monoclinic Ni3Pd3Sn2 intermetallic (P21/m) | PET-OMAD-S (machine-learned potential) | average volume per atom 14.2 Å3/atom
tetragonal TaIr3Ga2 intermetallic (P4/mmm), pressure: 5 GPa | SevenNet-l3i5 (machine-learned potential) | average volume per atom 14.9 Å3/atom
rhombohedral ordered Cd0.875Zn0.125Se0.125Te0.875 (R3m) | MACE-MPA-0 (machine-learned potential) | average volume per atom 35.0 Å3/atom
Zn2SbTi3O8 (R-3m), -1% biaxial strain in the (10-10) plane | PBEsol | average volume per atom 11.2 Å3/atom
trigonal MoSn2S4Se2 (P-3m1) | r2SCAN+rVV10 | average volume per atom 22.3 Å3/atom
monoclinic calcium manganese bismuth oxide Ca2MnBiO6 (C2/m), uniaxial strain ∥ [010]: -2.4% | r2SCAN | average volume per atom 12.3 Å3/atom
rhombohedral lanthanum manganese iron oxide La2MnFeO6 (R-3) | r2SCAN | average volume per atom 11.8 Å3/atom
orthorhombic ordered TiTa1.5Nb1.5 (Immm) | SG4 | average volume per atom 17.4 Å3/atom
CoPdS2 (P-6m2) | PBEsol | average volume per atom 14.8 Å3/atom
monoclinic barium lead indium oxide BaPbIn4O8 (Pm) | PBEsol | average volume per atom 18.6 Å3/atom
tetragonal FePtPdCo intermetallic (I-4m2) | PBEsol | average volume per atom 13.0 Å3/atom
LaPtAlGe (Cmcm) | r2SCAN | average volume per atom 21.1 Å3/atom
Zr3AlN (Cmcm), +2% uniaxial strain along [010] | PBEsol | average volume per atom 17.2 Å3/atom
orthorhombic Au6Mn5 intermetallic (Immm), pressure: 16 GPa | PBEsol | average volume per atom 14.5 Å3/atom
RuBi2O6 (C2/m), -1.6% biaxial strain in the (100) plane | r2SCAN | average volume per atom 13.0 Å3/atom
tetragonal ordered AlSb0.5P0.5 (I-42d), pressure: 2 GPa | HSE06 | average volume per atom 25.0 Å3/atom
tetragonal europium manganese boride EuMn4B4 (P42/n) | PBE+U | average volume per atom 11.2 Å3/atom
cubic scandium oxide ScO2 (Fm-3m) | r2SCAN+rVV10 | average volume per atom 10.7 Å3/atom
tetragonal ordered W1.5Mo0.5CuAl5 (P4/mmm), +0.5% isotropic strain within the (001) plane | r2SCAN | average volume per atom 14.6 Å3/atom
Fe5Ga (P4/mmm) | PET-OMat-S (machine-learned potential) | average volume per atom 11.9 Å3/atom
orthorhombic zirconium palladium silicide Zr2PdSi2 (Immm), uniaxial strain ∥ [010]: +2% | PET-MAD-S 1.6 (machine-learned potential) | average volume per atom 17.1 Å3/atom
SnSi6C2Ge5 (R3m), at 6 GPa | r2SCAN | average volume per atom 17.9 Å3/atom
monoclinic platinum nickel germanide PtNi3Ge4 (Pm) | PBEsol | average volume per atom 13.9 Å3/atom
tetragonal RhAgIr6 intermetallic (P4/mmm) | optB88-vdW | average volume per atom 14.9 Å3/atom